Simulation summary

| Compound | Space group | System | Method | Remark | Result | measured |
|---|---|---|---|---|---|---|
| CuMoBa2N | P4/mmm, no. 123 | - | DFT-LDA | - | electronic DOS in a window of about ±0.2 eV centered on the Fermi energy 0.857 states/eV per atom; spin polarization near the Fermi level -40.12 % | - |
| SO2 | Ama2 | - | DFT-LDA | doubtful: it includes the strain energy of another functional's geometry | E_f -1.2 eV/atom | - |
| Ti6AgSb2 | P-62m | - | DFT (PBEsol) | - | volume 18 A^3/atom | - |
| RhNa2 | Fm-3m, no. 225 | at 1 GPa | CHGNet 0.3.0 (machine-learned potential) | - | lowest zone-center optical phonon frequency (negative if imaginary) 163.8 cm^-1 | - |
| Ga3In3Lu2N8 | P3m1, no. 156 | - | r2SCAN meta-GGA | without LO-TO splitting | highest optical phonon frequency at Γ 705 cm^-1 | - |
| HgCd3S4 | P3m1, no. 156 | - | mTASK | - | calculated minimum direct energy gap 1.855 eV | - |
| GaIn3Ca2Te8 | Pm, no. 6 | - | HSE06 hybrid DFT | - | calculated Eg 1.4 eV | - |
| Pd2SrRaO6 | P3m1, no. 156 | - | r2SCAN+D3(BJ) | - | volume 15 A^3/atom | - |
| SnSrTe2 | R-3m, no. 166 | - | PET-OMat-S (machine-learned potential) | - | B0 35 GPa | - |
| CdRb2F4 | I4/mmm, no. 139 | +1.6% biaxial strain in the (001) plane | r2SCAN meta-GGA | - | calculated Eg 4.7 eV | - |
| RbF2 | I4/mmm, no. 139 | on the lattice of CsF2 | r2SCAN meta-GGA | - | lowest zone-center optical phonon frequency (negative if imaginary) 44.94 cm^-1 | - |
| In2Bi2SO5 | P1, no. 1 | - | r2SCAN meta-GGA | - | direction-averaged hole mass mh (harmonic mean) 1.129 mₑ; highest zone-center phonon frequency of the computed cell 561.8 cm^-1; ΔE_mix vs. R-3 BiInO3 and R-3 BiInS3 50.62 meV/atom | - |
| La2InS4Cl | C2/m | - | DFT (PBEsol) | - | conduction-band effective mass 0.24 mₑ | - |
| tantalum diarsenide | P6_422, no. 181 | - | r2SCAN meta-GGA | doubtful | electronic DOS in a window of about ±0.2 eV centered on the Fermi energy 0.476 states/eV per atom | - |
| Cd2MnSe3 | P63mc | - | HSE06 hybrid DFT | not the ground state | E_f -0.9 eV/atom | - |
| ScTaN2O | Ima2 | - | SevenNet-0 (machine-learned potential) | doubtful | volume 12 A^3/atom | - |
| ZrAs2O6F2 | P-3m1 | - | r2SCAN+D3(BJ) | doubtful | direction-averaged hole mass mh (harmonic mean) 2.334 mₑ | - |
| Zn2CuNiPd2Ti2 | P-4m2, no. 115 | - | HSE06 hybrid DFT | - | volume 14 A^3/atom | - |
| Ba3MgO | Pm-3m | -2% biaxial strain in the (001) plane | DFT (PBEsol) | - | lowest zone-center optical phonon frequency (negative if imaginary) -64.07 cm^-1 | - |
| wurtzite magnesium selenide | P6_3mc, no. 186 | -1% biaxial strain in the (0001) plane | r2SCAN meta-GGA | - | lattice parameter a 4.180 Å; c 6.874 Å; ρ_calc 3.297 g/cm³; average nearest-neighbor distance ⟨dNN⟩ 2.562 Å; smallest first-neighbour distance of selenium 2.562 Å; largest Se–ligand distance in the first coordination shell 2.577 Å | unstrained MgSe (hexagonal, P63mc): a = 4.145, c = 6.723 Å; unstrained MgSe (rock salt, Fm-3m): density 4.2 g/cm³ |
| ZnMg3S4 | R-3m, no. 166 | - | r2SCAN+D3(BJ) | - | calculated minimum direct energy gap 2.723 eV | - |
| Lu4S3O4 | Amm2, no. 38 | - | DFT (PBEsol) | - | polycrystalline transverse sound velocity 2.446 km/s; elastic Debye temperature θD 326.1 K | - |
| Zr2S3Se | P3m1, no. 156 | on the lattice of Mo2S3Se | rev-vdW-DF2 | - | electronic DOS in a window of about ±0.2 eV centered on the Fermi energy 0.538 states/eV per atom | - |
| In2TlRbCl4 | P2/m, no. 10 | +3.6% biaxial strain in the (010) plane, other dimensions held | DD-RSH-CAM | - | calculated minimum direct energy gap 4.141 eV | - |
| CsCl2 | C2/m, no. 12 | on the lattice of CsBr2 | G0W0+BSE | - | lowest direct exciton binding energy 3.092 eV; lowest optically allowed excitonic transition energy 3.901 eV | - |
| AuRu2Hf3 | P4/mmm, no. 123 | - | r2SCAN+rVV10 | - | E_f -0.7 eV/atom | - |
| AuCuBa2 | P6_3/mmc, no. 194 | +0.75% uniaxial strain along [1-100] | DFT (PBEsol) | - | electronic DOS in a window of about ±0.2 eV centered on the Fermi energy 0.662 states/eV per atom; ΔE vs. the undeformed cell 0.239 meV/atom; uniaxial tensile stress (negative in compression) 0.283 GPa | - |
| Ca9Te2Se | C2/m, no. 12 | - | r2SCAN meta-GGA | - | E_f -0.9 eV/atom | - |
| cristobalite-type aluminium orthophosphate | I-4, no. 82 | +2.25% uniaxial strain along [100] | N12-SX | - | calculated minimum direct energy gap 7.602 eV; ΔE vs. the undeformed cell 0.658 meV/atom; uniaxial tensile stress (negative in compression) 1.166 GPa | - |
| Bi2Pt2Pd | R-3m, no. 166 | +1% biaxial strain in the (0001) plane | OFR2 | - | electronic DOS in a window of about ±0.2 eV centered on the Fermi energy 0.430 states/eV per atom; ΔE vs. the undeformed cell 2.165 meV/atom; direction-averaged in-plane stress σip (positive for tension) 1.625 GPa | - |
| Ga2AlAsSeS2 | Cm | - | PBE0-1/3 | - | calculated Eg 2.5 eV | - |
| GaAlBaSe4 | Ama2, no. 40 | - | PET-OMat-S (machine-learned potential) | - | polycrystalline transverse sound velocity 1.806 km/s; elastic Debye temperature θD 192.0 K | - |